## a-LaAlO₃, reaction Al-O + H2 → Al-H + H-O of one molecule with one Al-O bond, avg. over 3 typical bond sites
PBE0-D3(BJ) on r2SCAN+rVV10 geometries results
remark: the same calculation in r2SCAN+rVV10 missed its lab check on reaction energies; a learned potential made the glass; the search is unsure in glasses with a metal; many such bonds gave no path; at some sites the attacked bond doesn't fully break
reaction energy (from the free gas and the empty glass, negative if favourable): 1.41 eV

## BCl3 adsorbed on bare Ni(100), coverage 1.04 per nm², intact
vdW-DF2 results
remark: at best metastable, as a reacted form is lower in r2SCAN+rVV10
shortest bond from adsorbate B to surface Ni: 2.16 Å

## wurtzite GaN (P63mc), Sn on Ga's site next to interstitial H, net spin 1 μB at charge +1 and 0 μB at charge 0, in a metastable form at charge +1
HISS results
remark: one charge is never the lowest (negative U); such barriers missed their lab check, and real ones can be far lower
classical capture barrier from the configuration-coordinate curves (electron capture at charge +1): 0.28 eV
Marcus capture barrier (electron capture at charge +1): 0.49 eV
classical capture barrier from the configuration-coordinate curves (hole capture at charge 0): 0.15 eV
Marcus capture barrier (hole capture at charge 0): 0.03 eV

## Ta-site Si in amorphous Ta₅₀N₃₂O₁₈, averaged over sites
RPBE on r2SCAN geometries results
remark: not checked against measurements; a learned potential made the glass; some hops don't start from their lowest state; some hops differ from the host atom's; only 2 sites gave a value; sites were chosen for an easy hop of the host's atom
binding energy to a neighbouring Ta vacancy (positive if they attract): 0.08 eV

## third intermediate in the aqueous cleavage of the Si-N bond of Si(NH2)F2-N(SiH3)2 (a cluster model of silicon nitride) by F⁻ with NH4⁺, 3 further explicit waters, etchant at 1 mol/L, its parts already together, associative path; at this point: adduct
B3LYP-D4/C-PCM results
Si-N distance (bond to the leaving group): 1.830 Å
Si-O distance (new bond): 1.765 Å
angle between the new bond and the bond to the leaving group: 94 degrees

## hexagonal ZnO (P63mc) in which Nb substitutes for 1.39% of the Zn (dopant concentration 5.9×10²⁰ cm⁻³), periodic neutral doping, host r2SCAN lattice, single mirror plane at the site, without spin-orbit coupling
r²SCAN results
remark: not checked against measurements; another form is close in energy, and other methods may prefer it
Fermi level above the conduction band edge (undoped host with as many electrons in jellium): 1.222 eV

## hydroxylated α-Al2O3(1-102), with 4.1 terminal OH and 4.1 bridging OH per nm², after adsorbing 3.3 HF per nm², reaction HF(g) → HF(surface, split or whole), surface area of 1.22 nm² per cell
r2SCAN+rVV10 results
remark: not checked against measurements; the starting surface has a lower form
mean reaction energy (from zero up to this coverage): -2.49 eV
mean reaction energy (from 1.6 per nm² up to this coverage): -2.36 eV

## Se-for-N substitution at a threefold N bonded to two Ga and one Al, close to the interface between SiO₂ and the polar faces of Al₀.₂₅Ga₀.₇₅N, at a depth of 1.1 Å in Al₀.₂₅Ga₀.₇₅N, measured from interface 2 between its N face (0001̄) and SiO₂
TASK results
remark: one site in one model; one charge is only metastable; the same calculation in HSE06 missed its lab check
transition level above valence band of Al0.25Ga0.75N (+1/0): -0.27 eV

## bare TiC(100), ordered monolayer of the phosphonic acid C8H19O3P (R-PO(OH)2 → RPO3H* + ½ H2, R = octyl), 4.29 molecules per nm², 2 per cell
rev-vdW-DF2 results
remark: this kind of calculation missed its lab check; such changes were mostly too negative
change in work function on coating: -0.22 eV

## CH2CH2OH adsorbed on Ru(0001) precovered with 2.9 tmm per nm², 1.02 nm² cell, tmm: trimethylenemethane
r2SCAN+rVV10//rev-vdW-DF2 results
remark: the same calculation in rev-vdW-DF2 missed its lab check on clean surfaces
formation energy (against CH4(g), H2O(g) and H2(g)): 2.12 eV
change in adsorption energy from the clean surface (positive if weaker): 0.95 eV

## cubic tungsten (W) (Im3̄m), sulfur atoms randomly occupying tungsten lattice sites, 3.0 defects per 100 lattice sites
r2SCAN on PBEsol geometries results
rough share of the projected density of states at the Fermi level (on W): 99 %
rough share of the projected density of states at the Fermi level (on S): 1 %

## substitutionally Ga-doped MgZnO₂ (Pmc21, 6.25% of Mg sites, 1.3×10²¹ cm⁻³), ordered alloy, periodic dopants in charge state q = 0, undoped lattice parameters from r2SCAN, w/o SOC
HSE06 on r2SCAN geometries results
remark: this method missed its lab check
Fermi level above the valence band edge: 4.709 eV
rise of the absorption edge: 0.879 eV
optical effective mass of the electrons: 0.477 m_e
unscreened plasma energy: 1.96 eV

## ZrB2 (P6/mmm), AlB2-type structure, in tension along [2-1-10], other stresses relaxed
PBEsol results
remark: not checked against measurements; in r2SCAN an instability sets in before the peak
engineering tensile strain at the peak stress: 27.5 %

## Co(iPr-dad)2 adsorbed on Si-terminated CoSi2(111) precovered with 6.1 Co per nm², 1.49 nm² cell, iPr-dad: 1,4-diisopropyl-1,4-diazabutadiene
rev-vdW-DF2 results
remark: this method missed its lab check on clean surfaces; it binds differently on the clean surface
change in adsorption energy from the clean surface (positive if weaker): -2.01 eV

## zinc-blende GeSi, platinum at the germanium position, ordered cell, neutral defect
r2SCAN + T-matrix results
remark: not checked against measurements; rough, as its electronic state depends on the k-points; the real, disordered material conducts heat much less well; rough, as an atom is too loosely held to be harmonic
lowest resonant phonon-scattering frequency (sharp or broad, from the scattering phase shifts): 0.66 THz

## 4H-SiC (P63mc), Au on Si's site, 4H polytype, charge -1, spin 1, on the hexagonal site of Si, about Cs symmetry, nucleus: Si with 4 C at 1.83 to 1.89 Å, 3.16 Å from the atom with the most spin, mean of 2 alike
r2SCAN on HSE06 geometries results
remark: the ground state is unsure
net spin on the atom (in its Voronoi cell): 0.002 electrons